Simulation summary

SiOCH model surface of methylated a-SiO2 (2.8 Si-CH3/nm², 1.4 OH/nm²), reaction MoF6 → MoF5* + F* (opening one of the surface's Si-O bonds), surface cell area 1.45 nm², p = 10 Pa by transition-state theory on ωB97M-V//r²SCAN+rVV10 (remark: r2SCAN+rVV10 missed its lab check on sticking probabilities; one patch of a glass that a learned potential made; the slab may have a lower form; with estimated vibrations) → log10 of the rate constant from the adsorbed state in s⁻¹ at 250 °C 2.2
amorphous Si3N4 with surface densities of 4.3 NH2 and 4.3 NH per nm², reaction Mo(CO)6 → Mo(CO)5* + CO at a full inhibitor layer of 2,2,6,6-tetramethyl-3,5-heptanedione (enol) (bound by Hthd + NH2* → C11H19O2* + NH3; 1.7 per nm²), surface cell area 1.16 nm², p = 10 Pa by transition-state theory on optB88-vdW//r²SCAN+rVV10 (remark: not checked against measurements; from a constrained structure, not a true saddle; its edge-sharing tetrahedra may be unusually reactive; one patch of a glass that a learned potential made; the slab has a lower form; with estimated vibrations) → log10 of the rate constant from the adsorbed state in s⁻¹ at 250 °C -41.9
bare TiN(100), reaction Ru(EtCp)(dmpd) → Ru(EtCp)* + dmpd* (Ru(EtCp)(dmpd) = (2,4-dimethylpentadienyl)(ethylcyclopentadienyl)ruthenium) at a full inhibitor layer of pyridine (bound by pyridine → C5H4N* + ½ H2; 4.5 per nm²), less one molecule per cell,, 1.78 nm² cell, gas at 10 Pa by transition-state theory on rev-vdW-DF2//r²SCAN+rVV10 (remark: not checked against measurements; a structure isn't fully relaxed; from a constrained structure, not a true saddle; its electronic state is in doubt; with estimated vibrations) → log10 of the rate constant from the adsorbed state in s⁻¹ at 250 °C -56.7
clean (110) facet of W, reaction HfCp(NMe2)3 → Hf(C5H5)(NMe2)2* + NMe2* (HfCp(NMe2)3 = (cyclopentadienyl)tris(dimethylamido)hafnium) at a full inhibitor layer of trimethoxy(propyl)silane (bound by Si(nPr)(OMe)3 → SiC5H13O2* + CH2O* + ½ H2; 2.0 per nm²), surface cell area 1.48 nm², p = 10 Pa by transition-state theory on optB88-vdW//r²SCAN+rVV10 (remark: not checked against measurements; from a constrained structure, not a true saddle; the inhibitors move aside, over an unknown barrier; with estimated vibrations) → log10 of the rate constant from the adsorbed state in s⁻¹ at 250 °C -31.4
clean (0001) facet of Ru, reaction Hf(NMe2)4 → Hf(NMe2)3* + NMe2* (Hf(NMe2)4 = tetrakis(dimethylamido)hafnium) at a full inhibitor layer of CF3COOH (bound by CF3COOH → C2O2F3* + ½ H2; 6.3 per nm²), less one molecule per cell,, surface cell area 1.57 nm², p = 10 Pa by transition-state theory on rev-vdW-DF2//r²SCAN+rVV10 (remark: not checked against measurements; the adsorbed precursor is ionized, so this holds only at about one per cell; the inhibitors move aside, over an unknown barrier; with estimated vibrations) → log10 of the rate constant from the adsorbed state in s⁻¹ at 250 °C -11.8
amorphous HfO2 with 6.7 OH per nm², reaction OH* + CF3C2H4SH → C3H4F3S* + H2O, 1.19 nm² cell, gas at 10 Pa by transition-state theory on HSE06-D3(BJ)//r²SCAN+rVV10 (remark: r2SCAN+rVV10 missed its lab check on sticking probabilities; one patch of a glass that a learned potential made; with estimated vibrations) → log10 of the rate constant from the adsorbed state in s⁻¹ at 250 °C 12.8
non-crystalline Al2O3 with 7.2 surface OH groups per square nanometer, reaction O-[C3H9Si]* + MoO2Cl2 → O-MoOCl2(O[C3H9Si])* at a full inhibitor layer of (dimethylamino)trimethylsilane (bound by SiMe3(NMe2) + H* → SiC3H9* + C2H7N; 2.7 per nm²), surface cell area 1.11 nm², p = 10 Pa by transition-state theory on optB88-vdW//r²SCAN+rVV10 (remark: not checked against measurements; one patch of a glass that a learned potential made; the slab has a lower form; with estimated vibrations) → log10 of the rate constant from the adsorbed state in s⁻¹ at 400 °C 2.4